Simulation summary

When one impact of a neutral 6.8 eV Xe atom on bare Pt(111) (incident at 45° from the normal, on a line that passes 1.84 Å from Pt at the top and 1.91 Å from Pt at the top, slab at 0 K, depths below the host's highest atom, negative above it) is calculated with r2SCAN molecular dynamics (remark: one trajectory, not a mean), the shortest projectile–atom distance in the 113 fs snapshot is 2.29 angstrom, the shortest projectile–atom distance in the 134.2 fs snapshot is 2.49 angstrom, the shortest projectile–atom distance in the 189.1 fs snapshot is 2.58 angstrom, the shortest projectile–atom distance in the 242.4 fs snapshot is 3.35 angstrom, the shortest projectile–atom distance in the 295.2 fs snapshot is 3.93 angstrom and the shortest projectile–atom distance in the 348.2 fs snapshot is 4.52 angstrom.
We ran r2SCAN molecular dynamics on one impact of a neutral 8 eV He atom on clean W(100) (incidence: normal, impact parameters: 0.93 Å (first-layer W) and 1.44 Å (W, 1.5 Å deep), slab temperature: 0 K, depth origin: topmost host atom, positive downward) (remark: one trajectory, not a mean) and found that its shortest projectile–atom distance in the 19.6 fs snapshot is 1.88 angstrom, its shortest projectile–atom distance in the 23.6 fs snapshot is 1.61 angstrom, its shortest projectile–atom distance in the 32 fs snapshot is 1.98 angstrom, its shortest projectile–atom distance in the 39.1 fs snapshot is 2.44 angstrom, its shortest projectile–atom distance in the 42.5 fs snapshot is 2.75 angstrom and its shortest projectile–atom distance in the 49.4 fs snapshot is 3.64 angstrom.
We ran r2SCAN molecular dynamics on one impact of a neutral 14 eV Ar atom on graphite (0001) (incidence angle 60° from the surface normal, impact parameters 1.79 and 1.37 Å to two top-layer C atoms, slab at 0 K, depth measured from the topmost host atom, positive inward) (remark: one trajectory, not a mean) and found that its shortest projectile–atom distance in the 1.3 fs snapshot is 3.46 angstrom, its shortest projectile–atom distance in the 9.2 fs snapshot is 3.10 angstrom, its shortest projectile–atom distance in the 17.1 fs snapshot is 2.86 angstrom, its shortest projectile–atom distance in the 25.1 fs snapshot is 2.63 angstrom, its shortest projectile–atom distance in the 33.3 fs snapshot is 2.36 angstrom and its shortest projectile–atom distance in the 42 fs snapshot is 2.18 angstrom.
When one impact of a neutral 5 eV H atom on Si(100)-(2×1):Cl with one Cl per dimer Si atom (incident along the normal, on a line that passes 1.91 Å from Si 1.2 Å below the top and 0.14 Å from Si 2.5 Å below the top, slab at 0 K, depths below the host's highest atom, negative above it) is calculated with r2SCAN molecular dynamics (remark: one trajectory, not a mean), the shortest projectile–atom distance in the 40.2 fs snapshot is 3.22 angstrom.